Simulation summary

## NiAs-type ScTe (space group P6₃/mmc), ε_[11-20] = +1.5%, uniaxial
LDA results
volume: 24.1 Å³ per atom